Computed values

When a Si atom (in a molecule with no bond to the surface; bonded to 4 O) of intact adsorbed Si(OEt)4 on am-SiO2 with a surface OH concentration of 4.1 per nm² (coverage 0.69 per nm²) is calculated with PBEsol ΔSCF on r2SCAN+rVV10 geometries (remark: its lab check passed, but had no case like this; one small patch, and a learned potential made the glass; the surface is metastable, as it has a lower form), the BE(Si 2p3/2) relative to E_vac of the surface prior to adsorption (single-line experimental calibration) is 107.81 eV and the Si 2p3/2 core-level shift with respect to the substrate line is -0.78 eV.
When a surface Si atom (bonded to H and 2 Si, and to S of the adsorbate; 0.1 Å above the adsorbate-free surface's top heavy atom; one of 2 alike) beside adsorbed atomic S on Si(100)-(2×1) with two H atoms per dimer, one at each end (coverage 0.85 per nm²) is calculated with r2SCAN ΔSCF on r2SCAN+rVV10 geometries (remark: its lab check passed, but had no case like this; a bond of the surface opens), the BE(Si 2p3/2) relative to E_vac of the surface prior to adsorption (single-line experimental calibration) is 104.72 eV, the Si 2p3/2 core-level shift with respect to the substrate line is 0.87 eV, the initial-state Si 2p3/2 chemical shift referenced to the substrate signal is 0.42 eV and the final-state (screening) contribution to the Si 2p3/2 binding energy shift from the substrate line is 0.45 eV.
When a Si atom (bonded to 2 N and 2 C) of intact adsorbed SiMe2(NMe2)2 on clean CoSi2(111) with the surface stacking sequence Si/Co/Si (coverage 0.91 per nm²) is calculated with PBEsol ΔSCF on r2SCAN+rVV10 geometries (remark: its lab check passed, but had no case like this; the hole is probably overscreened in this small cell), the Si 2p3/2 XPS peak position on a Fermi-referenced binding-energy scale calibrated with one measured line is 102.32 eV and the Si 2p3/2 core-level shift with respect to the substrate line is 2.74 eV.
We ran PBEsol ΔSCF on r2SCAN+rVV10 geometries on a surface Si atom (bonded to 3 N, and to O of the adsorbate; 2.3 Å below the adsorbate-free surface's top heavy atom) beside reacted Mo(CO)6 (turned into C6H2MoNO6 (with NH2 from the slab, on Si)) on amorphous Si3N4 with NH2 and NH surface densities of 4.3 and 4.3 nm⁻², respectively (coverage 0.86 per nm²) (remark: its lab check passed, but had no case like this; one small patch, and a learned potential made the glass; the surface is metastable, as it has a lower form; other products may be lower) and found that its BE(Si 2p3/2) relative to E_vac of the surface prior to adsorption (single-line experimental calibration) is 105.30 eV and its Si 2p3/2 core-level shift with respect to the substrate line is 0.19 eV.
We ran r2SCAN ΔSCF on r2SCAN+rVV10 geometries on a surface Si atom (bonded to 4 Ni, and to S of the adsorbate; level with the adsorbate-free surface's top heavy atom) beside reacted MeSH (split into CH3S (on Si) and H (on Si)) on clean NiSi(010) slab (Miller indices referred to the Pnma cell with b shortest) (coverage 0.89 per nm²) (remark: its lab check passed, but had no case like this; the thin slab distorts; the surface is metastable, as it has a lower form; other products may be lower) and found that its Si 2p3/2 XPS peak position on a Fermi-referenced binding-energy scale calibrated with one measured line is 99.46 eV, its Si 2p3/2 core-level shift with respect to the substrate line is -0.11 eV, its initial-state Si 2p3/2 chemical shift referenced to the substrate signal is 0.02 eV and its final-state (screening) contribution to the Si 2p3/2 binding energy shift from the substrate line is -0.13 eV.
When a surface Si atom (bonded to 2 Si and 4 Ti, and to C of the adsorbate; 0.1 Å above the adsorbate-free surface's top heavy atom; one of 2 alike) beside intact adsorbed hexafluorobutadiene on clean C54-TiSi2(001) (coverage 0.64 per nm²) is calculated with r2SCAN ΔSCF on r2SCAN+rVV10 geometries (remark: its lab check passed, but had no case like this; the thin slab distorts; the surface is metastable, as it has a lower form; at best metastable, as a reacted form is lower), the Si 2p3/2 XPS peak position on a Fermi-referenced binding-energy scale calibrated with one measured line is 99.45 eV, the Si 2p3/2 core-level shift with respect to the substrate line is 0.47 eV, the initial-state Si 2p3/2 chemical shift referenced to the substrate signal is 0.43 eV and the final-state (screening) contribution to the Si 2p3/2 binding energy shift from the substrate line is 0.04 eV.
We ran HSE06 ΔSCF on r2SCAN+rVV10 geometries on a Si atom (bonded to H and 3 N, and to O of the surface) of intact adsorbed SiH(NMe2)3 on am-InGaZnO4 with a surface OH concentration of 6.9 per nm² (coverage 0.86 per nm²) (remark: its lab check passed, but had no case like this; one small patch, and a learned potential made the glass; the surface is metastable, as it has a lower form; at best metastable, as a reacted form is lower) and found that its BE(Si 2p3/2) relative to E_vac of the surface prior to adsorption (single-line experimental calibration) is 106.18 eV.
When a surface Si atom (bonded to H and 2 C, and to O of the adsorbate; 0.3 Å above the adsorbate-free surface's top heavy atom) beside adsorbed atomic O on 4H-SiC(0001), with one H on each top Si atom (coverage 1.02 per nm²) is calculated with PBEsol ΔSCF on r2SCAN+rVV10 geometries (remark: at best metastable, as a reacted form is lower; a bond of the surface opens), the BE(Si 2p3/2) relative to E_vac of the surface prior to adsorption (single-line experimental calibration) is 105.64 eV and the Si 2p3/2 core-level shift with respect to the substrate line is 0.06 eV.